Simulation summary

Q: What does HSE06 give for As on N's site next to Mn on Ga's site in wurtzite GaN (P63mc) (charge 0, spin 2, about C3v symmetry, nucleus: As with 3 Ga at 2.30 Å and 1 Mn at 2.31 Å, part of the defect, 2.31 Å from the atom with the most spin) (remark: the isotropic part lacks core polarization; in a test radical the isotropic part was over 25% off the all-electron value)?
A: The ⁷⁵As A-tensor principal value closest to zero is -37.3 MHz, the ⁷⁵As hyperfine principal component A$_2$ (ordered by magnitude) is -37.3 MHz and the arsenic-75 hyperfine tensor eigenvalue with the largest absolute value is -100 MHz.